Computed values

With r2SCAN+rVV10, we obtain for a MoSi2(001) (I4/mmm)/Ca4P2O(001) (I4/mmm) stack a shortest distance across of 2.51 Å and an interface dipole of 2.35 eV.
With r2SCAN+rVV10 with HSE06 band edges, we obtain for Fddd TiSi2(001) on R-3c FeBO3(0001) (remark: this method failed a lab check: a barrier's change between two metals on one substrate) an electron barrier of 0.97 eV and a hole barrier of 2.76 eV.
With r2SCAN+rVV10, we obtain for an Ag2F(10-10) (P-3m1)/ZnGa2O4(100) (Fd-3m) stack a shortest distance across of 1.95 Å and an interface dipole of -1.68 eV.
With r2SCAN+rVV10, we obtain for a HfZrO4(001) (P-1)/TaC(100) (Fm-3m) stack (remark: this method missed its lab check) a static permittivity of the film's bulk crystal along the normal of 15.5 and an electronic permittivity of the film's bulk crystal along the normal of 4.53.
With r2SCAN+rVV10, we obtain for a TiAl3(101) (I4/mmm)/CoF2(101) (P4_2/mnm) stack a shortest distance across of 1.81 Å and an interface dipole of -0.49 eV.
With DFT (r2SCAN), we obtain for a crystalline TaV gate on amorphous Al2O3, interfacial oxygen 4.5 nm⁻² (remark: a learned potential made the glass) a work function of the parted electrode of 4.665 eV and a unrelaxed work of separation of 2.352 J/m².
With r2SCAN+rVV10, we obtain for TiN(001) on a HfN(110) (rock salt structure) substrate a work of separation of 2.62 J/m², a work of adhesion (at most twice the metal's surface energy) of 2.62 J/m² and a spacing of 2.13 Å.
Calculations on Al_Si at the IrSi(001)/Si(111) interface (impurity sheet density 1.3×10¹⁴ cm⁻²) with DFT (r2SCAN) (remark: another sort of site lies lower; an idealized interface; this method failed its lab check) yield an electron barrier of 0.52 eV and a hole barrier of 0.26 eV.
Calculations on I4/mcm Mo5Ge3(100) on I4/mmm Ba4As2O(001) with r2SCAN+rVV10 with HSE06 band edges (remark: this method failed a lab check: a barrier's change between two metals on one substrate) yield an electron barrier of 0.89 eV and a hole barrier of 0.24 eV.
With r2SCAN+rVV10, we obtain for a BaS(100) (Fm-3m)/Ca4Bi2O(001) (I4/mmm) stack a work of separation of 1.02 J/m², a shortest distance across of 2.86 Å and an interface dipole of -1.52 eV.
With r2SCAN+rVV10, we obtain for Al(001) on C(111) (diamond structure) (remark: this method failed its lab check) a work of separation of 0.98 J/m², a work of adhesion (at most twice the metal's surface energy) of 0.98 J/m² and a contact angle of 100 degrees. In experiments on Al on C (graphite), the work of adhesion is 0.07 J/m² (1073 K, liquid metal, contact angle).
With r2SCAN+rVV10, we obtain for CuPd(110) on a WB(112) (α-MoB structure) substrate a work of separation of 3.95 J/m², a work of adhesion (at most twice the metal's surface energy) of 3.90 J/m², a contact angle of 0 degrees and a spacing of 1.69 Å.
Calculations on Pt_Ni substitutional defect at the interface between NiAl(001) and GaAs(001) (impurity sheet density 1.56×10¹⁴ cm⁻²) with hybrid DFT (HSE06) (remark: an idealized interface; the same calculation in r2SCAN failed its lab check on Si and Ge) yield a segregation energy (from the interior of NiAl) of -0.17 eV.
With r2SCAN+rVV10, we obtain for Ir(001) on a Ta-terminated TaN(10−11) (tungsten carbide structure) substrate a spacing of 2.14 Å.
Calculations on an Yb3Ge5/O-terminated diamond(111) stack with r2SCAN with HSE06 band edges (remark: this method failed its lab check) yield an electron barrier of 4.15 eV and a hole barrier of 1.15 eV.
With r2SCAN+rVV10, we obtain for P213 CoSi(110) on Pnma Ca2Ge(011) (remark: this method failed a lab check: work of separation) a work of separation of 2.06 J/m².